Simulation summary

A neutral O vacancy (VO) in Ra3Ru2O7 (space group I4/mmm) (O-rich) was studied in r2SCAN, where its defect formation energy equals 3.7 eV.